DFT results

compound  space group  theory  magnetic moment [μB per atom]
Ti3V2Ge3  #193  DFT (r2SCAN)  0.00